Simulation summary

With r²SCAN, we obtain for an O vacancy (charge +1; the missing O was bonded to 1 In, 1 Ga and 1 Zn; nearest metals In at 2.3 Å, Zn at 2.3 Å, Ga at 2.6 Å, Zn at 3.2 Å and Zn at 3.4 Å) in low-density a-InGaZnO4 (ρ = 5.53 g/cm³) (remark: not checked against measurements; a learned potential made the glass; it may ionize in a larger cell) a standard deviation of the whole ESR pattern from In, Ga and H hyperfine splittings of 532.5 mT, a standard deviation of the whole ESR pattern from In, Ga and H hyperfine splittings (without the nucleus that adds most) of 25.1 mT and a participation ratio of the spin (as a share of a cell of about 170 atoms) of 0.034.